- tetragonal ClLuO4Sb2 (P4/mmm), (100) in-plane biaxial strain of +2.4%, no out-of-plane cell relaxation: MS0 computed band gap 1.1 eV
- Hg3ZnS3Te (R3m): Stillinger-Weber (force field) shear modulus (Hill average) 23.25 GPa, Young's modulus (Hill average) 62.37 GPa, elastic constant C11 98.17 GPa, elastic constant C12 50.99 GPa, elastic constant C13 46.80 GPa, elastic constant C33 104.9 GPa